Calculated properties

When Cr on C's site in 3C-SiC (space group F-43m) (charge +1, 3 unpaired electrons, Cr relaxed off the site, like an interstitial beside a vacancy) is calculated with r2SCAN, the Cr off-site displacement Δr is 1.35 Å.